r2SCAN + Landauer transport gives Ni at the Σ17 (410)[001] symmetric tilt grain boundary in fcc Cu (substituting for Cu, 1.26 solute atoms per nm²) (remark: this method missed its lab check on pure metals' clean boundaries; the solute hardly binds there; the solute's site lies off the boundary plane; may not be converged) an excess specific resistance relative to the clean boundary of 0.019 fΩ m², an ASR (area-specific resistance) of 0.148 fΩ m², a mean reflection coefficient for electrons of 14.4 % and a ballistic Landauer conductance per unit area of 0.9722 ×10¹⁵ S/m².
transition-state theory on r2SCAN+rVV10 gives one Ne atom in HfAl2O5 (amorphous) (remark: not checked against measurements; a learned potential made the glass; uncertain by an order of magnitude or more; a real film may be far more permeable; in some cells the top is approximate, as no saddle converged, or what the saddle joins is unconfirmed, or the barrier is only a lower bound for its path) a log10 permeability in mol/(m s Pa) at 25 °C (dilute-gas limit, median of 5 cells) of -62.3, a log10 permeability in mol/(m s Pa) at 200 °C (dilute-gas limit, median of 5 cells) of -44.5 and a log10 permeability in mol/(m s Pa) at 400 °C (dilute-gas limit, median of 5 cells) of -35.5.
rev-vdW-DF2 predicts that the reaction Sc(Me-amd)Cp2(g) + 4 SiH2I2(g) → ScSi(s) + 3 SiI2(g) + 6 C2H2(g) + 2 HCN(g) + 13/2 H2(g) + 2 I(g) (Me-amd: N,N'-dimethylacetamidinate) (remark: this method missed its lab check, putting depositions too far uphill) has a ΔEel for the reaction of 26.40 eV, a reaction free energy at 200 °C with each gas at 1 bar of 15.11 eV, a reaction free energy at 300 °C with each gas at 1 bar of 13.07 eV and a reaction free energy at 400 °C with each gas at 1 bar of 11.01 eV.
ωB97M-V//r2SCAN+rVV10 gives the reaction Ga(Me2amd)* + Cl* + H(Me2amd)(g) → Ga(Me2amd)2* + HCl(g) (Me2amd = N,N'-dimethylacetamidinate) at a top Ga atom (originally bonded to 3 N and 2 Cl) on GaN(0001), with three Cl for every four top Ga atoms (1.05 nm² cell) (remark: not checked against measurements; a state may be metastable; the polar slab has an unscreened field) a reaction energy for uptake of the ligand of 3.07 eV.